Compound  Symmetry  Functional  Density-of-states mass of the holes in HSE06 [mₑ]
CdCa₂As₂  Cm, no. 8  HSE06 with spin-orbit coupling where it matters, at 300 K  0.36